Simulation summary

Within HSE06, ZnMn3Sc8O16 (P-4m2) is found to have a volume of 12.2 Å³ per atom. HfAsS (P4/nmm) was studied in r2SCAN, where its density equals 8.79 g/cm³, its energy above competing phases equals 210 meV/atom, its cohesive energy equals 5.22 eV/atom and its states at Fermi level equals 0.36 per eV per atom. W2Te3Se (Cmce) (elements: metals) was studied in r²SCAN+rVV10, where its energy of the cheapest swap of two unlike atoms equals 6.42 eV. Within r2SCAN, TlCdB5O10 (P2_1/c) is found to have a density of 5.45 g/cm³, an energy above competing phases of 25 meV/atom and a cohesive energy of 5.86 eV/atom. Within r²SCAN+rVV10, NaSr2YCu2Zn2 (P-6m2) is found to have a net magnetic moment of 0.00 μB per atom. Within r2SCAN, Nb3Be2 (P4/mbm) is found to have a bulk modulus of 170 GPa. Within r2SCAN, BiInO4 (P-42_1m) is found to have a shear modulus of 63 GPa and a Young's modulus of 167 GPa. Within HSE06, Sr3AlO4F (I4/mcm) is found to have a net magnetic moment of 0.00 μB per atom.